Simulation summary

[r2SCAN meta-GGA] CdLi2Ge (Fm-3m): total magnetic moment per atom = 0.00 μB per atom
[r2SCAN meta-GGA] Cu2InBSe4 (I-42m): cell volume per atom = 20.4 Å³ per atom
[r2SCAN+U] MnSb4O12 (P1): r2SCAN+U full-QHA orientation-averaged linear expansion coefficient αL(300 K) = 5.9 ppm/K, r²SCAN+U fraction of the positive part of CTE(300 K) compensated by modes with γi < 0 = 2 %
[r2SCAN meta-GGA] alpha-Bi2O5Se (Aem2): vertical energy gap from the conduction band edge to the next band up = 0.36 eV, minimum VB1–VB2 splitting over states near the VBM = 0.10 eV, hole effective mass in the lightest direction = 2.10 m₀, mh* along the heaviest direction = 5.05 m₀, splitting between the spin-up and spin-down valence band maxima = 0.00 eV, energy separation to the next band at the valence band maximum = 0.24 eV
[r2SCAN meta-GGA] Fe8Co2Ga (C2/m), (100) surface: workfunction = 4.40 eV
[r2SCAN+rVV10] Bi4Te3Se3 (R3m): mean free path above which phonons carry half of the heat at 300 K (Boltzmann transport, r²SCAN) = 38.5 nm, r2SCAN-BTE orientationally averaged lattice thermal conductivity at 300 K in the isotopically pure limit = 1.59 W/m·K, 4-phonon to total scattering rate ratio for heat-carrying modes (phonon BTE, r2SCAN, 300 K) = 7.0 %
[r2SCAN meta-GGA] Pd5B (C2/m), (010) slab: surface energy = 1.60 J m-2
[a learned potential, at 300 K with vibrations, on a structure that the potential relaxed and DFT didn't] HgPt5P (P4/mmm): volume at 300 K from a machine-learned potential including vibrational effects = 15.63 Å³ per atom
[G0W0 from r2SCAN, with spin-orbit coupling where it matters, at 300 K] InNaTe2 (I4/mcm): G0W0 hole density-of-states effective mass = 1.32 m₀
[rev-vdW-DF2] D023 Al3Hf (I4/mmm): density = 6.33 g/cm3, E_compound − E_competing phases = -67 meV per atom, density of states at the Fermi level = 0.29 per eV per atom [expt.: density 6.31 g/cm³ (X-ray)]
[r2SCAN meta-GGA] NbHf2Si2 (P4/mbm), (201) slab: workfunction = 4.29 eV
[r2SCAN meta-GGA] Pt3Sr3Si (Pmmn): ωp,mid/ωp,max (principal values) = 0.94, solar absorptance of a flat surface = 48 %, T_vis (daylight, 10 nm thick film) = 36 %, −ε′/ε″ (633 nm) = 0.20, reflectivity at 633 nm = 51 %, polarization-dependent reflectance difference (633 nm) = 13 points